Calculated properties

O-vacancy defect in a-In-Ga-Zn-O of metal composition In:Ga:Zn = 1:3:2 (atomic) by DD-PBE0 (remark: a learned potential made the glass; not checked against measurements) -> standard deviation over sites of the transition level (+2/0) 0.37 eV, standard deviation over sites of the transition level (+2/0, after any downhill hop at each charge) 0.38 eV, standard deviation over sites of the transition level (+2/0, with both charges kept at one site) 0.38 eV
gas-phase proton-transfer reaction BCl3 + CH3CH(CH3)OH → BCl2OCH(CH3)2 + HCl by transition-state theory with Eckart tunneling on r²SCAN-D4//ωB97X-D3(BJ) (remark: the same calculation in ωB97M-V missed its lab check on rates) -> log10 of the rate constant in cm³ molecule⁻¹ s⁻¹ (100 °C, high-pressure limit) -15.5, log10 of the rate constant in cm³ molecule⁻¹ s⁻¹ (200 °C, high-pressure limit) -15.4, log10 of the rate constant in cm³ molecule⁻¹ s⁻¹ (300 °C, high-pressure limit) -15.3, log10 of the rate constant in cm³ molecule⁻¹ s⁻¹ (400 °C, high-pressure limit) -15.2
MnH(CO)5⁻(g) → MnH(CO)4⁻(g) + CO(g) by ωB97M-V//ωB97X-D3(BJ) (remark: not checked against measurements) -> dissociation energy at 0 K 0.00 eV
interstitial hydrogen near the 4H-SiC(0001)/Al2O3 interface, 2.5 Å into the 4H-SiC from interface 1, the Si face, (0001), of 4H-SiC against Al2O3, bonded to 1 C + 1 Si at charge +1, bonded to 3 Si at charge -1 by HSE06 (remark: one site in one model; a metastable level; this method missed its lab check) -> vertical level above valence band of 4H-SiC (charge 0 to -1) 2.14 eV, relaxation energy after the vertical transition (charge 0 to -1) 0.86 eV, vertical level above valence band of 4H-SiC (charge -1 to 0) 0.56 eV, relaxation energy after the vertical transition (charge -1 to 0) 0.72 eV, mass-weighted displacement ΔQ between the charge states (0/-1) 1.2 amu^½ Å
Al+W co-substituted Hf0.5Zr0.5O2 with the tetragonal P42/nmc structure (cation-site fractions: 12.5% Al, 6.25% W), stress-free, Hf13Zr13Al4W2O64 SQS supercell, one configuration by r²SCAN+rVV10 (remark: the tetragonal cell is distorted, and is tetragonal only on average) -> effective coordination number of W 5.3, mean bond length of W 1.897 Å, effective coordination number of O 2.9, mean bond length of O 2.057 Å
amorphous InGaZnO4 of low density (4.75 g/cm³), In atom (neighbours O at 2.11, 2.14, 2.32, 2.43 and 2.56 Å; H at 1.79 Å; nearest metal Ga at 3.01 Å; 1.79 Å from the defect) at interstitial H (charge -1; as H on metal; nearest metals In at 1.8 Å, Ga at 2.8 Å, In at 3.1 Å, In at 3.1 Å and Zn at 3.2 Å) by LAK ΔSCF on r²SCAN geometries (remark: not checked against measurements; a learned potential made the glass; usually not the lowest form at this charge; without the cell's charged background, about 0.2 eV higher per unit of positive charge) -> core-level In 3d binding-energy shift (relative to its element's mean in the defect-free film) -0.05 eV
first transition state in the aqueous cleavage of the Ge-Te bond of GeH2(OH)-TeGeH3 (a cluster model of GeTe) by acid hydrolysis with H3O⁺, 3 further explicit waters, etchant at 1 mol/L, direct path with no adduct; at this point: 3 H transfers by B3LYP-D4/C-PCM -> Ge-Te distance (bond to the leaving group) 2.643 Å, magnitude of the imaginary frequency 304 cm-1
Cu2O(100) with 5.6 bridging OH per nm² (a model of copper's native oxide), MoCl5 adsorbed on a full inhibitor layer of acetic acid (bound by AcOH + OH* → C2H3O2* + H2O; 5.6 per nm²), less one molecule per cell,, 1.43 nm² cell, gas at 10 Pa by transition-state theory on optB88-vdW//r²SCAN+rVV10 (remark: not checked against measurements; with estimated vibrations) -> log10 of the equilibrium fractional coverage by the intact molecule, ignoring reactions (400 °C) -5.7
unsupported 2-cation-layer Hf0.5Zr0.5O2 (101) slab cleaved from the tetragonal P42/nmc phase, planes indexed in a 3.6 × 3.6 × 5.2 Å lattice, alternating hafnium and zirconium planes, 2 F replacing oxygen at each of 4 site(s) per 45 Å² per face by r²SCAN+rVV10 (remark: not checked against measurements; the film left that phase as it relaxed, and what it became depends on the search; the phase may yet survive in DFT) -> excess stress per face along the cell's 7.16 Å edge (positive if tensile) -1.70 N/m, excess stress per face perpendicular to the cell's 7.16 Å edge (positive if tensile) 0.46 N/m, magnitude of the shear excess stress per face along the cell's 7.16 Å edge 1.49 N/m
isolated slab of 6 cation layers cleaved from bulk α-Al2O3 (corundum, R-3c) along the (11-20) plane, hkl in the 4.8 × 4.8 × 13.0 Å cell setting, 4 H2O/36 Å² adsorbed on each face by r²SCAN+rVV10 (remark: not checked against measurements; some molecules are loosely bound and turn easily; sensitive to the arrangement of H) -> mean Bader charge of H2O bound to 1 cation (at the face with the lower vacuum level) -0.07 e
gas-phase dissociative ionization e⁻ + EtPO3H2 → CH3CH2P(O)OH + OH⁺ + 2 e⁻, parent molecule: ethylphosphonic acid by CCSD(T)//ωB97X-D3(BJ) (remark: not checked against measurements) -> thermochemical threshold energy at 0 K 18.07 eV
aqueous cleavage of the Hf-N bond of Hf(NH2)3-NHHf(NH2)3 (a cluster model of a nitrogen-rich nitride of Hf) by H2O2 (keeping its O-O bond), explicit solvation by 3 extra H2O, etchant conc. 1 M, alternate mechanism to the lowest found, via initial addition of the new ligand to the metal by PBE0-D3(BJ)/SMD//B3LYP-D4 (remark: this method missed its lab check; the metal has fewer neighbors than in many solids, so may react far more easily than its film; the metal may hold too few waters; ωB97M-V's barriers on metals are below measured ones; forms with a further bridge, which can be much lower, were left out) -> Gibbs energy barrier at 25 °C (largest rise from the reactants or any minimum reached first) 52.2 kJ/mol
the gas-phase reaction Pt(CO)3(PMe3) → Pt(CO)3 + PMe3 by CCSD(T)//PBE0-D3(BJ) (remark: not checked against measurements) -> bond dissociation enthalpy at 298 K 108.6 kJ/mol
a-In–Ga–Zn–O with cation ratio In:Ga:Zn = 1:4:1, Ga atom (bonded to 5 O; 3.62 Å from the defect) at interstitial H (charge -1; as H on metal; nearest metals Zn at 1.6 Å, Ga at 1.8 Å, Ga at 2.7 Å, Ga at 3.4 Å and Ga at 3.4 Å) by HSE06 on r²SCAN geometries (remark: such values missed their lab check; a learned potential made the glass; usually not the lowest form at this charge) -> quadrupole coupling C_Q of ⁷¹Ga -18.8 MHz
gas-phase reaction CH3CHCHCCH → CH2CHCHCCH + H by optB88-vdW//PBE0-D3(BJ) -> reaction enthalpy at 298 K 332.0 kJ/mol
ZrCp(NMe2)3 adsorbed on bare Ru(0001), associative (non-dissociative) adsorption at 0.99 nm⁻² by rev-vdW-DF2 -> shortest bond from adsorbate N to surface Ru 2.20 Å